Calculated properties

* a-InGaZnO₄ (low density, 4.75 g/cc), O atom (neighbours Ga at 1.89 Å (which has 4 O), Ga at 1.91 Å (4 O), Zn at 1.95 Å (4 O); 2.12 Å from the defect) at an O vacancy (charge +2; the missing O was bonded to 2 In and 1 Ga; nearest metals Ga at 2.0 Å, In at 2.4 Å, Zn at 2.8 Å, Ga at 2.8 Å and In at 2.8 Å), broadening = 1 eV, energy calibrated to expt. ZnO peak: r2SCAN with half a core hole (remark: such values missed their lab check; a learned potential made the glass; includes a lasting rearrangement of the glass) onset of the O K-edge absorption (where the cross-section reaches 0.25 Mb) 532.20 eV, centroid of the O K-edge absorption (over 528 to 548 eV) 538.84 eV, peak energy of the O K-edge absorption (1st of 3 peaks) 534.9 eV, peak energy of the O K-edge absorption (2nd of 3 peaks) 537.3 eV, peak energy of the O K-edge absorption (3rd of 3 peaks) 540.7 eV
* amorphous oxide of Ga and Zn in the atomic ratio 1:5, O atom (neighbours Ga at 1.80 Å (which has 4 O), Zn at 1.89 Å (4 O), Zn at 1.90 Å (4 O)), sample 3, generated by quenching, no defect introduced, smeared by 1 eV, energy axis anchored to the peak position measured for ZnO: LAK with a full core hole on r2SCAN geometries (remark: such values missed their lab check; a learned potential made the glass) onset of the O K-edge absorption (where the cross-section reaches 0.25 Mb) 532.32 eV, centroid of the O K-edge absorption (over 528 to 548 eV) 538.73 eV, peak energy of the O K-edge absorption (1st of 2 peaks) 535.8 eV, peak energy of the O K-edge absorption (2nd of 2 peaks) 545.3 eV